Simulation summary

compound & space group & system & functional & remark & net spin moment [μ_B/atom] \\
\hline
PdCo2NiGe2 & P3m1 & - & HISS & - & 0.56 \\
CoFeVTi & No. 216 & (110) surface, film 8.2 angstroms in thickness & PBEsol & - & 0.12 \\
Al$_{4}$Mn$_{2}$Hf & No. 139 & - & HSE06 & - & 0.84 \\
Mn$_{2}$Ge & No. 194 & - & HISS & - & 2.27 \\
PrVO3 & Pm-3m & - & MS-PBEl & - & 0.80 \\
CuCoLa$_{2}$O$_{6}$ & No. 148 & - & PBEsol & - & 0.20 \\
Ga$_{2}$IrV$_{3}$Zr$_{2}$ & No. 44 & - & r2SCAN & doubtful & 0.12 \\
NiRuMo & - & (010) thin film, ~8 Å thick, indexed on the ordered crystal's axes, outermost Ni replaced by Co & r2SCAN & - & 0.33 \\
Ni$_{6}$Fe$_{5}$Mn & No. 12 & - & PBEsol & - & 1.54 \\
Sc4FeCo3 & I4/mmm & (100) surface, 8.7 Å film & HISS & doubtful & 0.38 \\
SnAu$_{2}$Er & No. 139 & - & PBEsol & - & 0.63 \\
Cu$_{3}$GeO$_{4}$ & No. 31 & - & PBEsol & - & 0.12 \\
Mo$_{3}$W$_{2}$ & - & (110) thin film, ≈9 Å thick, Mo → Co substitution at the outermost Mo sites & HSE06 & doubtful: the result may owe much to the strain of another method's geometry & 0.56 \\
Cu$_{3}$CaGe$_{4}$O$_{12}$ & No. 204 & - & B3LYP & - & 0.15 \\
TaTiO$_{4}$ & No. 13 & - & r2SCAN+SOC & - & 0.17 \\
UPS & No. 129 & (100) surface, film 11.1 angstroms in thickness & LDA+SOC & - & 0.30 \\